Simulation summary

Q: What does HSE06 on r2SCAN geometries give for an O atom (bonded to 3 In and 1 Ga at 1.86 to 2.28 Å) in amorphous 10:1:1 indium-gallium-zinc oxide (defect-free, melt-quenched sample 7) (remark: such values missed their lab check; a learned potential made the glass)?
A: The quadrupole coupling C_Q of ¹⁷O is -2.41 MHz.

Task: estimate the LAK on r2SCAN geometries result for an O atom (bonded to 3 In and 1 Zn; to 2 In and 1 Zn without the defect; 2.72 Å from the defect) at an O vacancy holding two H (charge +2; as one H on metal and a hydroxyl; the missing O was bonded to 4 In; nearest metals In at 2.1 Å, In at 2.3 Å, In at 2.3 Å, In at 2.6 Å and Ga at 3.5 Å) in amorphous 3:1:2 indium-gallium-zinc oxide (remark: such values missed their lab check; a learned potential made the glass).
Answer: quadrupole coupling C_Q of ¹⁷O -2.01 MHz

Task: estimate the rev-vdW-DF2 result for a substitutional Rh atom in the topmost atomic layer of the stepped Ru(101̄5) surface.
Answer: height of Rh above the clean surface's top atoms 0.06 Å, displacement of Rh from the lattice site 0.06 Å, distance from Rh to the nearest Ru 2.56 Å, Bader charge of Rh -0.23 e and largest displacement of a host atom 0.03 Å

Task: estimate the PBEsol on r2SCAN geometries result for silver interstitial in amorphous SiBCN with 8% hydrogen (in charge state +1, mean value across supercells) (remark: not checked against measurements; the glass is a bond-switching model; the guest binds to a flaw of the glass in some cells; the glass settles at the lowest site, which raises the barrier).
Answer: barrier to migrate 10 Å from its lowest site 1.54 eV

Task: estimate the RPBE//r2SCAN+rVV10 result for the reaction Zr(OiPr)4* → Zr(OiPr)4(g) at the added Zr atom (originally bonded to 6 F) on β-phase ZrF₄(100) with a single added ZrF₄ unit (A = 1.54 nm² per surface cell) (remark: not checked against measurements; a state may be metastable).
Answer: desorption energy of the etch product -0.14 eV

Task: estimate the PBEsol (partly with r2SCAN force constants) + T-matrix and Boltzmann transport result for a tungsten-on-gallium substitution in corundum-type gallium oxide (net charge +3 per defect, number density 1 x 10^20/cm^3, scattering by free charge carriers excluded) (remark: the same calculation in r2SCAN missed its lab check on dopants that give free carriers; the defect's scattering is probably a little low).
Answer: mean phonon-defect scattering rate (1.5 THz) 7.9 ns⁻¹, mean phonon-defect scattering rate (2 THz) 52 ns⁻¹, mean phonon-defect scattering rate (3 THz) 170 ns⁻¹, mean phonon-defect scattering rate (4 THz) 120 ns⁻¹, mean phonon-defect scattering rate (6 THz) 150 ns⁻¹ and mean phonon-defect scattering rate (8 THz) 150 ns⁻¹

Task: estimate the HSE06 on r2SCAN+rVV10 geometries result for a free-standing (011) film of 8 cation layers cut from polar orthorhombic (Pca21) Hf0.5Zr0.5O2 (polar axis c, Hf and Zr in alternate planes, at -3% biaxial strain, with 1 × (OH⁻ added on the positive face and H⁺ added on the negative face) per 35 Å² cell) (remark: not checked against measurements; the bare film is only metastable; it may have no barrier to the lower form; only metastable).
Answer: energy change from the bare film (per pair of charges put on the faces, taking up H2O, negative if favorable) -4.065 eV

Task: estimate the r2SCAN+rVV10 result for the band of the S-H stretch of SH bonded to Zn (one mode per cell) at the reacting site before the step S-H* + MoO2Cl2 → S-MoO2Cl* + HCl on zinc-blende ZnS(110), with one H2S for each top Zn, a third of them split into SH and H (1.2 nm² cell) (remark: not checked against measurements).
Answer: infrared intensity (per cell, field normal to the surface) 0.0 km/mol

Q: What does rev-vdW-DF2 give for the reaction Ni(iPr-dad)2* → Ni(CH3CH(CH3)NCHCHNC(CH3)CH3)(iPr-dad)* + H* on Ni/Si-terminated NiSi(111) precovered with 3.9 I per nm² (1.54 nm² cell, iPr-dad: 1,4-diisopropyl-1,4-diazabutadiene)?
A: The C-H distance in the transition state (breaking bond) is 1.72 Å, the magnitude of the transition state's imaginary frequency (rigid slab) is 542 cm-1, the net Bader charge on the adsorbate in the transition state is -0.88 e and the zero-point correction to the forward barrier is -0.16 eV.

Task: estimate the HSE result for In on Se's site in free-standing monolayer 1T-PtSe2 (remark: depends on the cell's size; a hybrid suits the metal reservoir poorly; not checked against measurements).
Answer: formation energy when neutral (from solid In and solid Se) 1.68 eV

Q: What does RPBE on rescaled r2SCAN geometries give for the neutral nitrogen vacancy in Ta₄N₅ [No. 87] (lowest-energy N site, referenced to elemental N) (remark: not checked against measurements)?
A: The defect formation energy is 2.14 eV.

Task: estimate the rev-vdW-DF2 on r2SCAN+rVV10 geometries result for the reaction Ge-Ge + H2S → Ge-SH + H-Ge of one molecule with one Ge-Ge bond in non-crystalline GeSe (averaged over 3 representative bonds) (remark: barely checked against measurements; a learned potential made the glass; probably about 0.2 eV too low, to judge by coupled cluster on molecules; many such bonds gave no path; at some sites the attacked bond doesn't fully break; at some sites it includes the molecule's move from another atom, where it may react more easily).
Answer: activation barrier (from the molecule's lowest state beside the bond) 0.68 eV